Computed values

* amorphous InZnO_x (In/Zn = 1/2), In atom (bonded to 5 O; to 6 O without the defect; 2.37 Å from the defect) at an O vacancy holding one H (charge +1; as H on metal; the missing O was bonded to 1 In and 3 Zn; nearest metals Zn at 1.9 Å, Zn at 1.9 Å, In at 2.4 Å, Zn at 2.8 Å and In at 3.0 Å): DFT-r2SCAN (remark: such values missed their lab check, which had only other elements; a learned potential made the glass; includes a lasting rearrangement of the glass) ¹¹⁵In NMR quadrupolar coupling parameter C_Q 139 MHz, electric-field-gradient (EFG) asymmetry η 0.76
* amorphous In-Ga-Zn oxide (In:Ga:Zn = 4:1:1), In atom (bonded to 5 O; to 6 O without the defect; 2.41 Å from the defect) at an O vacancy (charge 0; the missing O was bonded to 2 In, 1 Ga and 1 Zn; nearest metals Zn at 1.7 Å, Ga at 2.0 Å, In at 2.4 Å, In at 2.6 Å and Ga at 3.2 Å): DFT-r2SCAN (remark: such values missed their lab check, which had only other elements; a learned potential made the glass) ¹¹⁵In NMR quadrupolar coupling parameter C_Q -159 MHz, electric-field-gradient (EFG) asymmetry η 0.68